{"formula": "α-cristobalite SiO2(101) with 4.9 single silanols per nm²", "case": "band of the Hf-N stretch of N bonded to two C and Hf (mixed with the rock of CH3 bonded to N; one mode per cell) at the reacting site after the step O-Hf(C5H5)(NMe2)2* → O-HfH(C5H5)(NMe2)* + MeN=CH2 (earlier: HfCp(NMe2)3 binds at O-H and loses NMe2 as HNMe2), 1.6 nm² cell", "xc": "r2SCAN+rVV10", "remark": "such values missed their lab check in r2SCAN+rVV10; the product may have lower forms", "harmonic wavenumber [cm-1]": 541, "harmonic wavenumber with D in place of H [cm-1]": 480}
{"formula": "c-Si", "case": "interstitial hydrogen atom paired with germanium at a substitutional site (H_i–Ge_Si), charge -1, C3v symmetry, local vibrational mode: the 2nd highest of 2, a bend or wag of H across its bond to Si, 2-fold degenerate", "xc": "HSE06 at r2SCAN's lattice", "harmonic wavenumber (64-site cell, one k-point) [cm-1]": 829}